Simulation summary

1. S substituting for Al at the coincidence interface of Al3Sc(111) with N-terminated TiN(111), one solute atom per 0.87 nm², matched at 1:4 surface cells, rotated by 0°, TiN strained by -3.4% and -3.4%: r²SCAN (remark: not checked against measurements; an idealized interface, with no sites tried inside the TiN; the conductor would break within itself first) E_seg^surf for solute left on TiN after separation (reference: substitutional site in bulk Al₃Sc, negative if bound) 0.95 eV